Calculated properties

CaAu2Si2 (I4/mmm) (at 6 GPa) was studied in LDA, where its lattice parameter a equals 4.187 angstrom, its lattice constant c equals 9.806 angstrom, its density equals 9.469 g/cm³, its mean nearest-neighbour distance equals 2.523 angstrom and its mean distance d_avg of the 8 nearest atoms from the Au site equals 2.720 angstrom. In the lab, CaAu2Si2 (ThCr2Si2 type, I4/mmm) at ambient pressure shows a = 4.32, c = 10.02 Å (single crystal, X-ray diffraction).